Computed values

Within r2SCAN meta-GGA, the (1 1 0) tetragonal Ti2Rh3Cu surface (space group P4/mmm, #123) is found to have an electron work function of 4.61 eV.
monoclinic Rb2AgHg2Cl8 (space group C2/m, #12) was studied in r2SCAN+rVV10, where its density ρ equals 4.52 g/cm^3, its energy relative to the most stable decomposition products equals 12 meV/atom and its atomization energy per atom equals 2.55 eV atom⁻¹.
Within r2SCAN meta-GGA, the (3 3 1) Heusler Co2TaAl surface is found to have a surface formation energy of 3.02 J/m2.
Within r2SCAN+U, Y8Ni3SnF32 (space group C2/m) is found to have a volume of 14.1 Å3/atom.
Within r2SCAN meta-GGA, tetragonal Cs3MgF5 (space group P4/mmm, #123) is found to have a shear modulus of 15 GPa and a Young's modulus of elasticity of 40 GPa.
tetragonal Ba2NbVO6 (space group I4/mmm, #139) was studied in HSE06 hybrid DFT, where its maximum magnetic moment on an individual atom equals 1.51 Bohr magnetons, its magnetisation μ_0M equals 0.00 T and its energy advantage of parallel spin alignment over the best alternative arrangement equals -16 meV per magnetic atom.
monoclinic Ag3Sb4Te8 (space group P2/m, #10) was studied in HSE06 hybrid DFT, where its computed band gap equals 0.00 eV.
Within r2SCAN+rVV10, BaTl8 (space group I4/mmm) is found to have a volume of 30.0 Å3/atom.
monoclinic BiZn24Ga23O24N24 (space group Cm, #8) was studied in r2SCAN meta-GGA, where its computed band gap equals 1.15 eV.
The (010) surface of BaSrCaWO6 (space group Cm) was studied in r2SCAN meta-GGA, where its EA (semi-local DFT) equals 2.44 eV and its ionization potential (semilocal DFT) equals 5.98 eV.
the (10-10) hexagonal ScAlCO surface (space group P63mc, #186) was studied in band alignment in G0W0 (on r2SCAN's bands), where its G₀W₀ ionisation potential (IP) equals 4.86 eV and its one-shot GW electron affinity at the most stable facet equals 2.29 eV.
orthorhombic TbTeBr (space group Pmmn, #59) was studied in rev-vdW-DF2 (remark: 4f moments left out), where its magnetic moment equals 0.00 μB per atom.